First-principles data

| compound | symmetry | system | method | result |
|---|---|---|---|---|
| chalcostibite copper antimony disulfide | - | [100] axis strained uniaxially by +1.5% | r2SCAN meta-GGA | longest distance from Cu to its first shell of neighbours 2.311 Å; mean transverse strain -0.301 % |
| SrCuAgGeS3Se | #1 | at a pressure of 4 GPa | DFT (PBEsol) | longest distance from Cu to its first shell of neighbours 2.371 Å; change in volume -6.789 % |